| Crystal | System | Functional | Remark | Result |
|---|---|---|---|---|
| Zn and Zr co-doped wurtzite Al0.75Sc0.25N (8.33% and 8.33% of cation sites, respectively) | stress-free, one quasi-random Al28Sc12Zr4Zn4N48 cell, uniform polarization reversal through the layered hexagonal structure | r²SCAN+rVV10 | - | volume per cation site (at the transition state) 22.44 Å³; c/a ratio (at the transition state) 1.277; theoretical band gap (at the transition state) 1.62 eV |
| antipolar Pbca phase of HfO2 with 12.5% cation-site Gd and 6.25% anion-site F substitution | stress-free, one quasi-random Hf28Gd4O60F4 cell | r²SCAN+rVV10 | - | volume per cation site 34.01 Å³ |
| polar orthorhombic (Pca21) HfO2 with Ti on 6.25% of the cation sites | (001) film at +2% biaxial strain, one quasi-random Hf30Ti2O64 cell, uniform polarization reversal with oxygen crossing the cation planes, through Pbcm | r²SCAN+rVV10 | - | volume per cation site (at the transition state) 32.66 Å³; theoretical band gap (at the transition state) 3.16 eV |
| NaCl-type ZnO with 8.33% Na and 8.33% Al substitution on the cation sublattice | stress-free, one quasi-random Zn40Na4Al4O48 cell | r²SCAN+rVV10 | - | volume per cation site 19.19 Å³ |
| cubic rocksalt (B1) ZnO with 16.7% cobalt substitution on the cation sublattice | stress-free, one quasi-random Zn40Co8O48 cell | r²SCAN+rVV10 | - | volume per cation site 19.20 Å³; net spin moment of the cell (from a start with parallel spins) 24 μB |
| AlN with dual cation substitution by Mg (8.33%) and Hf (8.33%) in the layered-hexagonal (h-BN-type) phase, layers held planar | clamped to the wurtzite phase's (0001) plane at +2% biaxial strain, one quasi-random Al40Mg4Hf4N48 cell | r²SCAN+rVV10 | - | volume per cation site 19.79 Å³; c/a ratio 1.351; mean in-plane stress (positive if tensile) -16.7 GPa |
| wurtzite AlN with O on 6.25% of the anion sites and compensating vacancies on 2.08% of the cation sites | (0001) film at -3% biaxial strain, Al47N45O3 cell, uniform polarization reversal through the layered hexagonal structure | r²SCAN+rVV10 | - | volume per cation site (at the transition state) 17.96 Å³; c/a ratio (at the transition state) 1.520; theoretical band gap (at the transition state) 4.41 eV |
| antimony-doped wurtzite AlN (4.17% of cation sites) | stress-free, one quasi-random Al46Sb2N48 cell, lowest unconstrained path found for polarization reversal in 48 formula units | r²SCAN+rVV10 | the saddle is unconfirmed | volume per cation site (at the transition state) 21.66 Å³; c/a ratio (at the transition state) 1.615; theoretical band gap (at the transition state) 2.18 eV |